DFT results

We ran transition-state theory on r2SCAN+rVV10 on bis(ethylcyclopentadienyl)ruthenium adsorbed on a full inhibitor layer of butyltrihydroxysilane (bound by Si(nBu)(OH)3 → SiC4H11O3* + H*; 2.8 per nm²), less one molecule per cell, on methylated amorphous SiO2 (a model of SiOCH), with 2.8 Si-CH3 and 1.4 OH per nm² (1.45 nm² cell, gas at 10 Pa) (remark: not checked against measurements; one patch of a glass that a learned potential made; the slab may have a lower form; with estimated vibrations) and found that its log10 of the equilibrium fractional coverage by the intact molecule at 250 °C, ignoring reactions is -6.5.